crystal, symmetry, theory, result
ZrCrGe, Pnma, r2SCAN meta-GGA, distance between the nearest chromium and germanium atoms 2.57 Å; distance between the nearest zirconium and germanium atoms 2.76 Å
Sr6BiP2I3, C2/m, r2SCAN+rVV10, distance between the nearest strontium and phosphorus atoms 3.01 Å; distance between the nearest strontium and bismuth atoms 3.21 Å; distance between the nearest strontium and iodine atoms 3.43 Å
Mg8PdSn2, Immm, r2SCAN meta-GGA, distance between the nearest magnesium and palladium atoms 2.60 Å; distance between the nearest magnesium and tin atoms 3.01 Å; first-neighbor distance r(Mg–Mg) 3.02 Å
Ni3CuGa2, P-3m1, r2SCAN meta-GGA, distance between the nearest nickel and gallium atoms 2.41 Å; distance between the nearest nickel and copper atoms 2.44 Å
Na2Y2HfS6, C2/m, r2SCAN meta-GGA, distance between the nearest hafnium and sulfur atoms 2.56 Å; distance between the nearest yttrium and sulfur atoms 2.72 Å; distance between the nearest sodium and sulfur atoms 2.88 Å
HfGa3Al2, Cmmm, r2SCAN meta-GGA, distance between the nearest gallium and aluminum atoms 2.78 Å; distance between the nearest hafnium and gallium atoms 2.78 Å
Ag4Al5, P-1, r2SCAN meta-GGA, distance between the nearest silver and aluminum atoms 2.75 Å
Ho3TaO7, C222_1, r2SCAN meta-GGA, distance between the nearest tantalum and oxygen atoms 1.92 Å; distance between the nearest holmium and oxygen atoms 2.19 Å
RuRh9Pt2, P4/mmm, r2SCAN meta-GGA, first-neighbor distance r(Rh–Rh) 2.67 Å; distance between the nearest ruthenium and rhodium atoms 2.67 Å; distance between the nearest rhodium and platinum atoms 2.70 Å
NH4Eu(SO4)2, P2_1/c, r2SCAN+rVV10, distance between the nearest nitrogen and hydrogen atoms 1.02 Å; distance between the nearest sulfur and oxygen atoms 1.44 Å; distance between the nearest europium and oxygen atoms 2.39 Å
SrTcF6, R-3, r2SCAN meta-GGA, distance between the nearest technetium and fluorine atoms 1.94 Å; distance between the nearest strontium and fluorine atoms 2.67 Å
Cs2MoBr2F4, I4/mmm, r2SCAN+U+rVV10, distance between the nearest molybdenum and fluorine atoms 1.94 Å; distance between the nearest molybdenum and bromine atoms 2.59 Å; distance between the nearest cesium and fluorine atoms 3.39 Å